Computed values

Compound & Space group & Theory & r2SCAN wavenumber of the lowest Γ-point optical phonon (negative when imaginary) [cm⁻¹] & r2SCAN maximum zone-center phonon frequency without the nonanalytic correction [cm⁻¹] & Lowest r2SCAN phonon frequency at zone-boundary points q = G/2 (negative if imaginary) [cm⁻¹] & Largest imaginary phonon frequency (r2SCAN, given as negative, 0 if none) [cm⁻¹] & Upper limit of the r2SCAN phonon spectrum [cm⁻¹] & Average phonon frequency (r2SCAN) [cm⁻¹] \\
\hline
Ga2ZnS4 & Fd-3m & r²SCAN, harmonic & 75 & 397 & 58 & 0 & 397 & 215 \\